First-principles data

Compound & Symmetry & Method & Electron band mass [m_0] \\
\hline
K$_2$NaSbS$_2$Se$_2$ & No. 42 & GGA-PBEsol & 0.70 \\